gaseous Cu(guan)2, guan: N,N'-diisopropyl-2-dimethylamidoguanidinato by PBE0-D3(BJ) -> r_min(Cu–N), centre to ligand 1.990 Å, longest Cu–N coordination distance at the Cu center 2.007 Å, central Cu atomic charge from intrinsic atomic orbitals 1.14 e, QTAIM charge on the central Cu 1.05 e